Computed values

C3H5NSe2 (space group P-1) by r²SCAN+D3(BJ) (remark: doubtful) → effective mass of electrons 2.94 m_e
Ta2GaGe (space group P63/mmc, no. 194) by r2SCAN → formation enthalpy 0.1 eV per atom
Zr6GaP2 (space group P-62m, no. 189) by HSE06 (remark: doubtful: the average over energy may be far from the value at the Fermi level itself, and can even change the other way) → density of states N(E) averaged over approximately EF ± 0.2 eV 0.215 states/eV per atom
thallium hexachlorostannate (space group Fm-3m, no. 225), +0.75% (001) biaxial strain by LDA → strain-induced change in total energy 0.307 meV per atom, average in-plane stress (tensile positive) 0.265 GPa